According to r2SCAN meta-GGA, Cr2S3 (P-1) has a ΘCW of -57 K. Experiment gives Cr2S3 (rhombohedral, R-3) a Curie-Weiss temperature of -610 K (fitted over 245-940 K). According to r2SCAN meta-GGA, MgWNi14 (P4/mmm, No. 123) has a Fermi-level density of states g(EF) in the presence of SOC of 0.92 per eV per atom and a SOC-corrected cohesive energy of 4.59 eV/atom. At the r2SCAN meta-GGA level, La4TiO4Se4 (C2/m, No. 12) shows an elastic modulus c11 of 103 GPa, an elastic modulus c12 of 44.2 GPa, an elastic modulus c13 of 45.7 GPa, an elastic modulus c22 of 153 GPa, an elastic modulus c23 of 36.3 GPa and an elastic modulus c33 of 129 GPa. At the r2SCAN meta-GGA level, MgPd6Cu2 (P-3m1, No. 164) shows a closest Mg–Pd contact distance of 2.56 Å and a closest Pd–Cu contact distance of 2.57 Å.